## Ba3Sr3Mg3Zn2HgN3 (Pmmm)
DFT (LDA) results
remark: doubtful: it includes the strain energy of another functional's geometry
energy of mixing from BaSrMgZnN and BaSrMgHgN in the Pmmm structure: -1.897 meV/atom